{"formula": "KH3F4", "sg": "R-3c, no. 167", "xc": "GW (G₀W₀@r2SCAN)", "calculated least direct gap [eV]": 13.15, "quasiparticle weight at valence top": 0.83, "quasiparticle weight at conduction bottom": 0.91}
{"formula": "RbBPh4", "sg": "I-42m, no. 121", "xc": "r2SCAN+rVV10", "bulk over shear modulus": 2.11, "longitudinal sound speed [km/s]": 3.46, "transverse sound speed [km/s]": 1.86, "mean sound speed [km/s]": 2.08, "Debye temperature [K]": 283, "minimum lattice thermal conductivity [W/(m K)]": 0.83}
{"formula": "Li4Sn3Se8", "sg": "R-3m, no. 166", "xc": "r2SCAN shifted to the HSE06 gap", "refractive index at long wavelengths": 2.69, "electronic permittivity": 7.25, "refractive index at 589 nm": 2.95, "birefringence at long wavelengths": 0.188, "birefringence at 589 nm": 0.186, "onset of direct absorption at 1 per μm [eV]": 1.49}
{"formula": "ZrTi2Te", "sg": "Cmcm", "xc": "r2SCAN", "electrons per atom (filled shells, Te 5p)": 4.3, "band centre from the Fermi level (filled shells, Te 5p) [eV]": -5.44}
{"formula": "Zn3Al2S6", "sg": "R3", "xc": "r2SCAN", "mean Bader basin volume (Zn) [Å³]": 13.0, "mean Bader basin volume (Al) [Å³]": 5.3, "mean Bader basin volume (S) [Å³]": 29.7}
{"formula": "Cs2GeF4", "sg": "P2_1/m, no. 11", "xc": "r2SCAN", "mean Bader charge (Cs) [e]": 0.91, "mean Bader charge (Ge) [e]": 1.42, "mean Bader charge (F) [e]": -0.81}
{"formula": "Hg2InCl", "sg": "Cmcm", "xc": "HSE06", "calculated band gap [eV]": 0.0}
{"formula": "Sr2Pb2ErCu3O8", "sg": "P4/mmm, no. 123", "xc": "r2SCAN", "distance to the next valence band of its spin [eV]": 0.00}
{"formula": "Ag5SbS4Cl2", "sg": "Amm2, no. 38", "xc": "HSE06", "calculated band gap [eV]": 1.8}
{"formula": "AgZrVO5", "sg": "C2/c, no. 15", "xc": "r2SCAN", "mean electron effective mass [electron masses]": 1.40}
{"formula": "ordered HfAsTe0.5S0.5", "sg": "Imm2, no. 44", "xc": "r2SCAN", "states at Fermi level with spin-orbit coupling [per eV per atom]": 0.08}
{"formula": "Zr4BN2", "sg": "Cmcm, no. 63", "xc": "r2SCAN", "absorption of a small sphere in water (400 to 700 nm) [μm²/μm³]": 17, "absorption of a small sphere in water (700 to 1350 nm) [μm²/μm³]": 5.2}
{"formula": "LiSrN", "sg": "P4_2/mmc, no. 131", "xc": "r2SCAN", "hole mass (in the ab plane) [m_e]": 2.9, "hole mass (along c) [m_e]": 0.87}
{"formula": "BaCdBiF", "sg": "P4/nmm, no. 129", "xc": "r2SCAN+rVV10 shifted to the HSE06 gap", "refractive index at long wavelengths": 3.14, "electronic permittivity": 9.87, "refractive index at 589 nm": 3.92, "birefringence at long wavelengths": 0.273, "birefringence at 589 nm": 0.684, "onset of direct absorption at 1 per μm [eV]": 1.52}
{"formula": "NdAl3Br12", "sg": "P3_121, no. 152", "xc": "r2SCAN+rVV10 shifted to the HSE06 gap", "refractive index at long wavelengths": 1.76, "electronic permittivity": 3.11, "refractive index at 589 nm": 1.80, "birefringence at long wavelengths": 0.001, "birefringence at 589 nm": 0.002, "Abbe number": 32}
{"formula": "Hf2NiCu3Ga2", "sg": "P3m1, no. 156", "xc": "r2SCAN", "calculated band gap with spin-orbit coupling [eV]": 0.00}
{"formula": "YbNi4P2", "sg": "P42/mnm", "xc": "r2SCAN", "states at the Fermi level [per eV per atom]": 0.82}
{"formula": "Li2TbSbSe4", "sg": "P2/m, no. 10", "xc": "r2SCAN shifted to the HSE06 gap", "refractive index at 589 nm (at 7° from a)": 3.33, "refractive index at 589 nm (along b)": 3.67, "refractive index at 589 nm (nearly perpendicular to the ab plane)": 3.76}
{"formula": "C9H14N4O", "sg": "P-1", "xc": "r2SCAN+rVV10", "electron density of states mass [m_e]": 10, "effective density of conduction states at 300 K [per cm³]": 7.9e+20, "distance to the next conduction band [eV]": 0.00, "hole mass [m_e]": 14, "hole density of states mass [m_e]": 13, "effective density of valence states at 300 K [per cm³]": 1.1e+21}
{"formula": "chi-phase Hf5Re24", "xc": "r2SCAN", "formation energy [eV per atom]": -0.3}
{"formula": "MnHf3N4", "sg": "I4/mmm", "xc": "r2SCAN", "electrons per atom (filled shells, Mn 3d)": 5.3, "band centre from the Fermi level (filled shells, Mn 3d) [eV]": -3.22, "electrons per atom (filled shells, Hf 5d)": 2.3, "band centre from the Fermi level (filled shells, Hf 5d) [eV]": -4.86, "electrons per atom (filled shells, N 2p)": 4.2, "band centre from the Fermi level (filled shells, N 2p) [eV]": -5.39}
{"formula": "K3Ag2Zr4F23", "sg": "P2_1/c, no. 14", "xc": "r2SCAN shifted to the HSE06 gap", "onset of direct absorption at 1 per μm [eV]": 3.20, "calculated onset above band gap [eV]": 0.05, "onset of direct absorption at 10 per μm [eV]": 4.71, "direct absorption at 589 nm [per μm]": 0.00, "efficiency of an ideal solar cell 0.5 μm thick by direct absorption [%]": 1.2}
{"formula": "CaUO2(SeO3)2", "sg": "P-1, no. 2", "xc": "r2SCAN", "calculated least direct gap with spin-orbit coupling [eV]": 2.02}
{"formula": "zavaritskite (BiOF)", "sg": "P4/nmm", "xc": "GW (G₀W₀@r2SCAN)", "calculated least direct gap [eV]": 4.98, "quasiparticle weight at valence top": 0.77, "quasiparticle weight at conduction bottom": 0.84, "calculated band gap with spin-orbit coupling [eV]": 4.51, "calculated least direct gap with spin-orbit coupling [eV]": 4.51, "experiment": "band gap 3.4 eV"}